First-principles data

## rock-salt HfC (Fm-3m), spin-orbit: if heavy
the Boltzmann equation for a metal (r2SCAN, scaled by Ziman's formula, with PBEsol's spin-orbit correction) results
electrical resistivity due to phonon scattering at 77 K in the Ziman approximation, using r2SCAN with any correction for spin-orbit interaction: 1.09 μΩ-cm

## Sc5CS4 (I4/m)
r2SCAN results
r2SCAN electron-phonon resistivity at room temperature in the lowest-resistivity direction, including any SOC correction: 23.14 μΩ-cm

## CsI₅Pb₂ (Cmmm, orthorhombic)
HSE06 results
theoretical band gap: 2.14 eV

## LuO₄Y (Cm, monoclinic)
r2SCAN results
heat of formation: -3.21 eV atom⁻¹

## AlCl₂Se₂Y (P2/c, monoclinic)
r2SCAN results
net magnetization: 0.00 μB per atom

## MnP-type tungsten phosphide (Pnma, orthorhombic)
r2SCAN with the coupling to phonons results
Sommerfeld constant γ from r2SCAN: 2.72 mJ/(mol K²)

## chalcopyrite GaInP₂
r2SCAN results
calculated density: 4.48 g/cm³
energy relative to competing phases: 12 meV/atom
cohesion energy: 3.44 eV atom⁻¹

## AlGaO₃ (P6₃/mmc, hexagonal)
HSE06 results
net magnetization: 0.00 μB per atom

## sodium yttrium bromide (P2₁/c, monoclinic), (010) face
r2SCAN results
surface energy: 0.19 J/m2

## Fe₂Pd (Immm, orthorhombic), (011) face
r2SCAN results
surface energy: 1.84 J/m2

## Re₂Ta₂V (Cmcm, orthorhombic)
the bands' velocities (r2SCAN, with PBEsol's spin-orbit correction) results
Drude plasma frequency from r2SCAN, SOC-corrected where applicable: 4.48 eV

## BeO₆SiW (P312, trigonal)
r2SCAN results
rigidity modulus: 191 GPa
elastic modulus: 468 GPa

## BeO₈Si₂Zn₃ (R3, rhombohedral)
first-order quasi-harmonic phonons in HSE06 (with r2SCAN's k-mesh correction) results
HSE06 equilibrium volume at room temperature with phonon contributions: 11.49 Å3/atom
fraction of the positive contribution to thermal expansion canceled by modes with negative Grüneisen parameters at room temperature (HSE06): 31 %

## Mg4B6O12Te (I-43m)
r2SCAN results
calculated density: 3.36 g/cm³
energy relative to competing phases: 27 meV/atom
cohesion energy: 6.06 eV atom⁻¹

## Ge₃Hf₄SnTe₄ (P4̄2m, tetragonal)
r2SCAN results
line resistivity at 8 nm linewidth and 300 K (square cross-section, r2SCAN): 24.5 μΩ-cm

## MgAg6Cd (Fm-3m)
r2SCAN results
rigidity modulus: 30 GPa
elastic modulus: 81 GPa